Computed values

Formula; Symmetry; Method; Hole effective mass (harmonic mean over directions) [m_0]
Hf2N2S; I4/mmm; AM05; 0.658